DFT results

tetragonal Co4Zn in I4/m, (211) slab by r2SCAN -> surface formation energy 2.24 J/m2
Mg(N3)2 in Fddd, (001) surface by r2SCAN -> surface formation energy 0.04 J/m2
CuNpTe2 in P21/c, (011) surface by r2SCAN -> surface formation energy 0.34 J/m2
ZrNi3Ga2 in P63/mmc, (10-13) surface by r2SCAN -> surface formation energy 1.88 J/m2
triclinic In5GeSb3Te in P1, (232) slab by r2SCAN+rVV10 -> surface formation energy 0.57 J/m2
rhombohedral Nb3Mo3AlSn in R3, (2-1-13) slab by r2SCAN -> surface formation energy 2.48 J/m2
PdTe2 in P-3m1, (0001) surface by r2SCAN -> surface formation energy 0.18 J/m2
tetragonal Fe5SiB2 in I4/mcm, (102) slab by r2SCAN -> surface formation energy 2.35 J/m2